MACE-MPA-0 (machine-learned potential) predicts that Rh4Ti (I4/mmm, No. 139) has a bulk modulus of 215 GPa.

HSE12 gives ordered Mg0.25Cd0.75S0.5Te0.5 (Amm2, No. 38) a bulk modulus of 49 GPa.

PBEsol predicts that BaGaMgSn2 (I-4m2, No. 119) has a bulk modulus of 41 GPa.

vdW-DF3-opt2 predicts that TiNbVW (F-43m) has a bulk modulus of 191 GPa.

PET-OMat-S (machine-learned potential) gives C4Hf3Ta (I4/mmm, No. 139) a bulk modulus of 252 GPa.

PET-MAD-S 1.6 (machine-learned potential) predicts that Sn5S2Se2Te (R3m) has a bulk modulus of 29 GPa.

PBEsol predicts that Ag2Al2Cu3 (C2/m, No. 12) has a bulk modulus of 133 GPa.

vdW-DF2 gives MgCd2SeSTe (Cm) a bulk modulus of 38 GPa.